DFT results

formula  space group  case  method  electron affinity [eV]
GaAlO3  R3c  (11-20) surface, 9.8 Å film  HSE06@PBE  4.40
Cd2Zn3S3Se2(11-20) slab  R3m  6.0 Å film  HSE06  3.43
MgS(10-10) slab  P63mc  6.9 Å film  PBEsol  2.92
ordered GeTe0.5S0.5  -  two-dimensional (2D) nanosheet  PW91  3.39